DFT results

We ran DFT-PBEsol on randomly placed interstitial N atoms in CoSi (P213) (3.1 per 100 lattice sites, begun with parallel moments) and found that its rough share of the projected density of states at the Fermi level (on Co) is 93 %, its rough share of the projected density of states at the Fermi level (on Si) is 5 % and its rough share of the projected density of states at the Fermi level (on N) is 2 %.
When a Zn atom (bonded to 5 O; to 4 O without the defect; 3.92 Å from the defect) at an O vacancy with one H 2.4 Å away (charge -1; as H on metal; the missing O was bonded to 1 In and 3 Zn; the metals nearest to the vacant site are In at 1.7 Å, Zn at 1.8 Å, Zn at 2.0 Å, Zn at 2.3 Å and In at 3.3 Å) in In-Zn-O in the amorphous phase (In:Zn at. ratio 1:3) is calculated with HSE06 on r2SCAN geometries (remark: such values missed their lab check; a learned potential made the glass; it may ionize in a larger cell; metals trap two of the electrons, and in HSE06 such forms are almost never as stable as charge +1), the quadrupole coupling C_Q of ⁶⁷Zn is -21.8 MHz.
When an In atom (bonded to 6 O at 2.13 to 2.38 Å) in In-Ga-O in the amorphous phase (In:Ga at. ratio 2:1) (no defects, quench #3) is calculated with HSE06 on r2SCAN geometries (remark: such values missed their lab check, which had only other elements; a learned potential made the glass), the quadrupole coupling C_Q of ¹¹⁵In is -98 MHz.
When an O atom (neighbours Ga at 1.81 Å (which has 3 O), In at 2.12 Å (6 O), In at 2.25 Å (5 O); 3.59 Å from the defect) at an O vacancy (charge +1; the missing O was bonded to 2 In, 1 Ga and 1 Zn; nearest metals Zn at 1.9 Å, Ga at 2.0 Å, In at 2.5 Å, In at 2.7 Å and Ga at 3.2 Å) in non-crystalline In–Ga–Zn oxide with [In]:[Ga]:[Zn] = 4:1:1 is calculated with LAK on r2SCAN geometries (remark: a learned potential made the glass; the structure isn't a minimum in HSE06; this form is never the stable one in HSE06), the net s spin on the atom (in its PAW sphere) is 0.004 electrons and the net p spin on the atom (in its PAW sphere) is 0.081 electrons.